optB88-vdW//rev-vdW-DF2 run on N2* dissociation to 2 N* on Mo(110) pre-covered with 10.7 F atoms/nm², 1.12 nm² surface supercell (remark: the same calculation in rev-vdW-DF2 missed its lab check on clean surfaces' barriers; the layer has a lower arrangement that the search missed; the layer rearranges into a higher form than its reference, and a lower one may exist) finished: TS energy shift, covered minus clean surface, gas-referenced = 0.81 eV